DFT results

the reaction CCHCHCHC(C)CHC* → CCHC(C)CHCCHC* + H* on Ru(10-11)
functional: optB88-vdW//rev-vdW-DF2
remark: the same calculation in rev-vdW-DF2 missed its lab check
activation barrier relative to the adsorbed reactant: 0.95 eV